crystal, symmetry, system, functional, remark, result
WTi2Ta3N6, "P3, trigonal", "+2.4% biaxial strain parallel to (0001), zero out-of-plane strain", rSCAN, -, density of electronic states g(E) within roughly 0.4 eV on either side of the Fermi level 0.144 states/eV per atom
Ru2CoSn, P42/mmc, -, r²SCAN, -, density of electronic states g(E) within roughly 0.4 eV on either side of the Fermi level 0.627 states/eV per atom; spin polarization near E_F -28.20 %; highest spin moment of any atom 2.426 μB
InV4C3, "P63/mmc, hexagonal", (0001) in-plane biaxial strain of +3%, PBE, -, density of electronic states g(E) within roughly 0.4 eV on either side of the Fermi level 0.628 states/eV per atom; strain energy per atom 26.68 meV/atom; mean in-plane normal stress in the tension-positive convention 11.65 GPa
FePt3Ni2, P2/m, "+1.6% biaxial strain in the (001) plane, other dimensions held", PBEsol, -, density of electronic states g(E) within roughly 0.4 eV on either side of the Fermi level 1.244 states/eV per atom; spin polarization near E_F -35.63 %; highest spin moment of any atom 2.974 μB; strain energy per atom 10.97 meV/atom; mean in-plane normal stress in the tension-positive convention 8.331 GPa
WNb3S8, P-6m2, -1% biaxial strain in the (0001) plane, GFN1-xTB (tight binding), -, density of electronic states g(E) within roughly 0.4 eV on either side of the Fermi level 0.723 states/eV per atom; strain energy per atom 1.447 meV/atom; mean in-plane normal stress in the tension-positive convention -1.704 GPa
Cr4Mo4CN7, "P3m1, trigonal", "+2.4% biaxial strain parallel to (0001), zero out-of-plane strain", PBE, doubtful, density of electronic states g(E) within roughly 0.4 eV on either side of the Fermi level 0.636 states/eV per atom; strain energy per atom 23.89 meV/atom; mean in-plane normal stress in the tension-positive convention 16.44 GPa
TaMo3S8, "P-6m2, hexagonal", -, r2SCAN+rVV10, doubtful, density of electronic states g(E) within roughly 0.4 eV on either side of the Fermi level 0.167 states/eV per atom
Mo5W3N8, "P3m1, trigonal", -, PW91, -, density of electronic states g(E) within roughly 0.4 eV on either side of the Fermi level 0.388 states/eV per atom
Cu2MnSnSe4, Pmm2, -, PBEsol, -, density of electronic states g(E) within roughly 0.4 eV on either side of the Fermi level 0.313 states/eV per atom; spin polarization near E_F 19.29 %; highest spin moment of any atom 4.442 μB; E − E(I-42m ordering) 21.67 meV/atom
CoNi3Si8, Pmmm, "+2% biaxial strain in the (001) plane, other dimensions held", PBE, -, density of electronic states g(E) within roughly 0.4 eV on either side of the Fermi level 0.241 states/eV per atom; strain energy per atom 10.85 meV/atom; mean in-plane normal stress in the tension-positive convention 6.400 GPa
Fe3Li2TeO8, "P63mc, hexagonal", -, PBEsol, -, density of electronic states g(E) within roughly 0.4 eV on either side of the Fermi level 0.556 states/eV per atom; spin polarization near E_F -31.44 %; highest spin moment of any atom 3.540 μB
MnCo, P4/mmm, on the lattice of MnPd, PBE, -, density of electronic states g(E) within roughly 0.4 eV on either side of the Fermi level 1.526 states/eV per atom; spin polarization near E_F -57.24 %; highest spin moment of any atom 3.454 μB
Pt3ZrSe8, "C2/m, monoclinic", uniaxial strain ∥ [001]: -3%, PBE, -, density of electronic states g(E) within roughly 0.4 eV on either side of the Fermi level 0.245 states/eV per atom
VBaO2S, "Pmm2, orthorhombic", FM, PBEsol, -, density of electronic states g(E) within roughly 0.4 eV on either side of the Fermi level 0.442 states/eV per atom; spin polarization near E_F 65.00 %; highest spin moment of any atom 0.730 μB
FeNiO2, C2/m, -, PBEsol, doubtful, density of electronic states g(E) within roughly 0.4 eV on either side of the Fermi level 0.765 states/eV per atom
NbTaN2, "Cm, monoclinic", -, LDA, -, density of electronic states g(E) within roughly 0.4 eV on either side of the Fermi level 0.131 states/eV per atom